Ca2In9La (space group I4/mmm), I4/mmm ordering, 67% unlike pairs | r²SCAN | theoretical VBM–CBM gap: 0.00 eV
Li4H16As3PC4O12 (space group P1) | r2SCAN+D4 (remark: doubtful: the cell isn't fully relaxed) | atomic volume: 10.3 Å³/atom
HfMn2Ni9 (space group P4/mmm), [100] axis strained uniaxially by -0.75% | r²SCAN | D(E) averaged from about 0.4 eV below to about 0.4 eV above E_F: 0.591 states/eV per atom | spin polarization around the Fermi energy: -25.73 % | largest local magnetic moment (spin contribution): 3.698 μB | strain energy per atom: 0.301 meV/atom | axial stress under uniaxial loading (tensile positive): -1.168 GPa
Al6AsP5 (space group Cm) | r²SCAN | minimum first-shell distance around As: 2.435 angstrom | longest As bond length in the first coordination shell: 2.440 angstrom
Hg2SSe3Zn2 (space group P3m1), +2.4% (0001) biaxial strain | HSE06 | theoretical VBM–CBM gap: 0.80 eV
Fe9Ge (space group C2/m), under uniaxial strain of +2.4% in the [001] direction, other dimensions fixed | PBEsol | spin polarization around the Fermi energy: -7.53 % | largest local magnetic moment (spin contribution): 2.439 μB | strain energy per atom: 6.936 meV/atom | axial stress under uniaxial loading (tensile positive): 7.778 GPa
AuInNi8Sn2 (space group P3m1) | PBEsol | atomic volume: 13.3 Å³/atom
AlGa7N4P4 (space group P3m1), [0001]–[11-20] shear strain: +2.25% | r²SCAN | mean distance to the closest neighbouring atom: 2.083 angstrom
CuGe2Ir4Mn (space group P4/mmm) | r²SCAN (remark: not the ground state) | density: 15.65 g/cm^3 | mean distance to the closest neighbouring atom: 2.607 angstrom | unit-cell edge length a: 4.272 angstrom | unit cell dimension c: 6.004 angstrom | average Ge-site bond length (8 nearest neighbors): 2.611 angstrom
Au2NaRb3Sb2 (space group Pm) | r²SCAN | heat of formation: -0.57 eV atom⁻¹
Ruddlesden-Popper Ba2ZrO4 (space group I4/mmm), +3% uniaxial strain along [001], other dimensions held | r²SCAN | median of the energy distribution of optical transitions: 8.606 eV | strain energy per atom: 7.777 meV/atom | axial stress under uniaxial loading (tensile positive): 4.971 GPa
Ag3AsK3Sb (space group R3m), under 6 GPa | r2SCAN+SOC | theoretical lowest direct band-gap energy E_dir: 0.903 eV